Calculated properties

When HfSe3 (space group P21/m) is calculated with r2SCAN+D4, the calculated energy gap is 0.6 eV. Experimentally, it has an optical gap of 1.02 eV (ZrSe3 type, diffuse reflectance spectroscopy).